Calculated properties

compound	space group	system	functional	energy of substitution [eV]
gamma-Ti<sub>3</sub>O<sub>5</sub>	-	Pt-on-Ti substitution (site 2 of 2), 1 out of 12	GGA-PBEsol	5.9
rhombohedral ZnInPS	R3m	Ga-on-Zn substitution, 1 out of 7	r²SCAN	1.3